Mg₄PCl₅ (P6̄2m, #189) by PBE0@PBE → calculated band gap 4.37 eV
V₂O₅ (P1̄, #2) by DFT-LDA → calculated band gap 1.76 eV; vs measured: V2O5 (Pmmn): band gap 2.2 eV (indirect)